Simulation summary

formula; system; theory; remark; ¹⁷O quadrupole coupling constant (C_Q) [MHz]
InGaZnO₄ (amorphous, low density, 4.75 g/cm³); "O atom (bonded to 2 In and 2 Zn; 2.98 Å from the defect) at an O vacancy holding two H (charge +2; as one H on metal and a hydroxyl; the missing O was bonded to 2 In, 1 Ga and 1 Zn; nearest metals Ga at 1.9 Å, In at 2.2 Å, In at 2.6 Å, Zn at 2.6 Å and Zn at 3.5 Å)"; HSE06 on r²SCAN geometries; "such values missed their lab check; a learned potential made the glass"; -2.48
a-InGaZnO (In:Ga:Zn = 3:1:2); "O atom (bonded to 2 In and 2 Zn; 3.99 Å from the defect) at an O vacancy (charge 0; the missing O was bonded to 2 In and 1 Ga; nearest metals In at 1.7 Å, In at 1.9 Å, Ga at 2.3 Å, In at 3.3 Å and In at 3.7 Å)"; HSE06 on r²SCAN geometries; "such values missed their lab check; a learned potential made the glass; it may ionize in a larger cell; the sign means little, as η is near 1"; -2.08